Computed values

Q: What does DFT (r2SCAN) give for an O vacancy near the interface of SiO2 on the polar faces of 4H-SiC (model 3) (3.8 Å into the amorphous SiO2 from interface 1, the Si face, (0001), of 4H-SiC against SiO2, at a site bonded to 2 Si) (remark: one site in one model; shallow levels aren't counted; includes a wider rearrangement of the stack; its rebonding leaves an atom further out short of a bond)?
A: The equilibrium defect charge at EF − EV = 0, referenced to the 4H-SiC valence band is 2 e and the stable charge state at the CBM of 4H-SiC is 0.00 e.